the reaction SiH4* + Cl* → SiH3* + HCl* on Mo(110) precovered with 8.9 Cl per nm², 1.12 nm² cell
functional: RPBE//rev-vdW-DF2
remark: an adsorbed state may be short-lived; it may split as it lands; a lower path, on which other bonds change too, may exist; only an estimate, as no saddle converged
activation barrier from the separately adsorbed reactants: 2.55 eV

Al(C2H5)3I + TiI3 → Al(C2H5)2I + Ti(C2H5)I3 reaction with all species adsorbed on Al-terminated Al3Ti(110)
functional: r2SCAN+rVV10//rev-vdW-DF2
remark: the same calculation in rev-vdW-DF2 missed its lab check; may include the slab's own magnetism; the barrier may be too low, as DFT didn't follow the whole path
activation barrier from the separately adsorbed reactants: 0.64 eV

Langmuir–Hinshelwood step HI* + O* → OH* + I* on Si-terminated tetragonal MoSi2(112)
functional: RPBE//rev-vdW-DF2
remark: the surface itself rearranges
activation barrier from the separately adsorbed reactants: 0.04 eV

reaction Al(C2H5)3* + CoCl2* → Al(C2H5)3Cl* + CoCl* on the Al/Co-terminated CoAl(110) surface
functional: RPBE//rev-vdW-DF2
remark: only an estimate, as no saddle converged; the top lies below the separated reactants or products
activation barrier from the separately adsorbed reactants: -0.12 eV

reaction Ru(EtCp)2* + O* → Ru(cyclo[C(CHCH3)CHCHCHCH])(EtCp)* + OH* on Ru(0001) precovered with 7.5 O per nm², lateral cell area: 1.59 nm²
functional: r2SCAN+rVV10//rev-vdW-DF2
remark: the same calculation in rev-vdW-DF2 missed its lab check on clean surfaces' barriers
activation barrier from the separately adsorbed reactants: 1.46 eV

reaction RhHF5* + H* → RhF5* + H2* on the Rh(111) surface
functional: r2SCAN+rVV10//rev-vdW-DF2
remark: the same calculation in rev-vdW-DF2 missed its lab check; only an estimate, as no saddle converged; the slab's lower magnetic state isn't used
activation barrier from the separately adsorbed reactants: 0.65 eV

the reaction IrF* + H* → Ir* + HF* on Ir(111)
functional: r2SCAN+rVV10//rev-vdW-DF2
remark: the same calculation in rev-vdW-DF2 missed its lab check; the saddle is only one stage's, and another may be higher; DFT didn't follow the whole path
activation barrier from the separately adsorbed reactants: 1.71 eV

reaction H2* + Cl* → HCl* + H* on Mo/N-terminated β-Mo2N(001)
functional: optB88-vdW//rev-vdW-DF2
remark: the same calculation in rev-vdW-DF2 missed its lab check
activation barrier from the separately adsorbed reactants: 1.72 eV

surface reaction WOF4* + SiH3* ⟶ WOF3* + SiH3F* on the Si-terminated tetragonal WSi2(112) slab
functional: RPBE//rev-vdW-DF2
remark: the path may rise further; only an estimate, as no saddle converged
activation barrier from the separately adsorbed reactants: 0.60 eV

reaction CoCp2* + H* → Co(Cp)* + CpH* on Co/Si-terminated CoSi(100)
functional: rev-vdW-DF2
remark: this method missed its lab check; the path may rise further; only an estimate, as no saddle converged
activation barrier from the separately adsorbed reactants: 1.71 eV

the reaction TiCpCl3* + SiI3* → TiCpCl2* + SiClI3* on Si-terminated TiSi(210) (axes b < c < a)
functional: rev-vdW-DF2
remark: this method missed its lab check; an adsorbate has partly split; a lower path, on which other bonds change too, may exist; a much lower path may exist; further bonds break past the saddle
activation barrier from the separately adsorbed reactants: 1.10 eV

Ni(111) surface step EtC₅H₄(a) + O(a) → cyclo[C(CHCH3)CHCHCHCH](a) + OH(a)
functional: optB88-vdW//rev-vdW-DF2
remark: the same calculation in rev-vdW-DF2 missed its lab check; the barrier may be too low, as DFT didn't follow the whole path
activation barrier from the separately adsorbed reactants: 0.98 eV

reaction CHCHCHCHCH* + O* → CHCHCHCHC* + OH* on the Co(0001) surface
functional: optB88-vdW//rev-vdW-DF2
remark: the same calculation in rev-vdW-DF2 missed its lab check
activation barrier from the separately adsorbed reactants: 1.11 eV

conversion of adsorbed TiI4 and adsorbed hydrogen into adsorbed TiI3 and adsorbed HI on N/Ti-terminated TiN(100)
functional: RPBE//rev-vdW-DF2
remark: an adsorbed state has a lower form, perhaps behind a barrier; a lower path, on which other bonds change too, may exist; DFT didn't follow the whole path
activation barrier from the separately adsorbed reactants: 0.54 eV

surface reaction Ta(C2H5)Br4* + H* → TaBr4* + C2H6* on the Al-terminated Al3Ta(110) surface
functional: r2SCAN+rVV10//rev-vdW-DF2
remark: the same calculation in rev-vdW-DF2 missed its lab check; a lower minimum lies just before the saddle
activation barrier from the separately adsorbed reactants: 0.42 eV

reaction AlI* + H* → Al* + HI* on Al/Rh-terminated RhAl(110)
functional: rev-vdW-DF2
remark: this method missed its lab check; probably too high; only an estimate, as no saddle converged
activation barrier from the separately adsorbed reactants: 2.37 eV

*Al(N(CH3)2)3 + *Ti(CH3)Cl3 → *Al(N(CH3)2)3Cl + *Ti(CH3)Cl2 step over the Al-terminated γ-TiAl (110) facet
functional: RPBE//rev-vdW-DF2
activation barrier from the separately adsorbed reactants: 1.20 eV

reaction Al(CH3)3Cl* + NiCl* → Al(CH3)2Cl* + Ni(CH3)Cl* on the Al/Ni-terminated NiAl(110) surface
functional: RPBE//rev-vdW-DF2
remark: the path may rise further; only an estimate, as no saddle converged
activation barrier from the separately adsorbed reactants: 0.52 eV